Calculations on an unsupported (001) nanosheet comprising 6 cationic layers of orthorhombic Pca21-HfO2 (polar axis along c, 1×2 supercell (52 Å²) with 2 OH⁻ adsorbed on the positive surface and 2 H⁺ on the negative surface, 2 Sm substituting for Hf and 1 oxygen vacancy, dopants in the outermost cation layer of the positive polar surface) with r2SCAN on r2SCAN+rVV10 geometries (remark: not checked against measurements; includes a lasting rearrangement of the host) yield a solution energy (taking up bixbyite Sm2O3 and giving off monoclinic HfO2) of -0.533 eV per Sm.